Computed values

SrVTeO6 [No. 163] by DFT-r2SCAN → electron effective mass for density of states calculations 18 m_e, electron effective density of states (Nc) at 300 K 1.9e+21 cm^-3, separation between the lowest conduction band and the next one of the same spin 0.00 eV, effective mass of a hole (m*_h) 7.7 m_e, valence band DOS mass 9.9 m_e, valence band effective density of states N_v at 300 K 7.9e+20 cm^-3
BaLa2CoS5 [No. 140] by DFT-r2SCAN → Pugh ratio (K/G) 1.79, longitudinal acoustic velocity 4.75 km s⁻¹, transverse sound velocity 2.69 km s⁻¹, mean sound velocity v_m 2.99 km s⁻¹, Debye temperature 308 K, minimum lattice thermal conductivity 0.68 W/mK
Ta2MnCo3 [R-3m] by DFT-r2SCAN → Ta spin moment magnitude (with SOC) 0.34 μ_B, Mn spin moment magnitude (with SOC) 2.52 μ_B, Co spin moment magnitude (with SOC) 0.78 μ_B, net μ_spin (SOC) 3.77 μB per formula unit
Y3ScZn2 [Pmc21] by DFT-r2SCAN → interband part of Im ε(ω) at a photon energy of 3 eV 12, interband part of Im ε(ω) at a photon energy of 5 eV 5.3